Calculations on a Zn atom (bonded to 4 O; 3.92 Å from the defect) at an O vacancy (charge 0; the missing O was bonded to 1 In, 1 Ga and 2 Zn; nearest metals Ga at 1.7 Å, Zn at 1.7 Å, In at 2.6 Å, Zn at 2.8 Å and Ga at 3.7 Å) in amorphous phase of InGaZnO4 (3 K/ps quench) with DFT (r2SCAN) (remark: not checked against measurements; a learned potential made the glass; with the core hole its sign may differ) yield an initial-state Zn 1s binding-energy shift (relative to its element's mean in the defect-free film) of 0.18 eV and an initial-state Zn 1s binding-energy shift (relative to the same atom without the defect) of 0.04 eV.
With DFT (r2SCAN), we obtain for a Zn atom (with a share of the trapped electrons; neighbours O at 1.97, 2.09 and 2.11 Å; nearest metal Zn at 2.42 Å; 1.53 Å from the defect) at an O vacancy holding one H (charge -1; as H on metal; the missing O was bonded to 4 Zn; nearest metals Zn at 1.5 Å, Zn at 1.7 Å, In at 2.1 Å, Zn at 2.7 Å and Zn at 3.3 Å) in amorphous In-Ga-Zn-O (In:Ga:Zn = 1:1:4) (remark: not checked against measurements; a learned potential made the glass; it may ionize in a larger cell; metals trap two of the electrons, and in HSE06 such forms are almost never as stable as charge +1; without the cell's charged background, about 0.2 eV higher per unit of positive charge; with the core hole its sign may differ) an initial-state Zn 1s binding-energy shift (relative to its element's mean in the defect-free film) of 0.44 eV and an initial-state Zn 1s binding-energy shift (relative to the same atom without the defect) of 0.24 eV.
Calculations on a Zn atom (neighbours O at 1.90, 1.93, 1.98 and 2.00 Å; nearest metal In at 2.74 Å; 3.99 Å from the defect) at interstitial H (charge +1; as a hydroxyl; nearest metals In at 2.6 Å, In at 2.6 Å, In at 2.7 Å, Ga at 2.8 Å and Ga at 2.9 Å) in amorphous In-Ga-Zn-O (In:Ga:Zn = 3:1:2) with DFT (r2SCAN) (remark: not checked against measurements; a learned potential made the glass; without the cell's charged background, about 0.2 eV higher per unit of positive charge; with the core hole its sign may differ) yield an initial-state Zn 1s binding-energy shift (relative to its element's mean in the defect-free film) of -0.40 eV and an initial-state Zn 1s binding-energy shift (relative to the same atom without the defect) of 0.30 eV.
With DFT (r2SCAN), we obtain for a Zn atom (neighbours O at 1.87, 1.95 and 2.02 Å; H at 1.64 Å; nearest metal Zn at 2.75 Å; 1.64 Å from the defect) at an O vacancy holding one H (charge +1; as H on metal; the missing O was bonded to 4 Zn; nearest metals Zn at 1.7 Å, Zn at 2.0 Å, Zn at 2.4 Å, Zn at 2.6 Å and Zn at 3.4 Å) in non-crystalline In-Zn oxide of metal composition In:Zn = 1:3 (remark: not checked against measurements; a learned potential made the glass; includes a lasting rearrangement of the glass; without the cell's charged background, about 0.2 eV higher per unit of positive charge; with the core hole its sign may differ) an initial-state Zn 1s binding-energy shift (relative to its element's mean in the defect-free film) of 0.60 eV and an initial-state Zn 1s binding-energy shift (relative to the same atom without the defect) of 0.98 eV.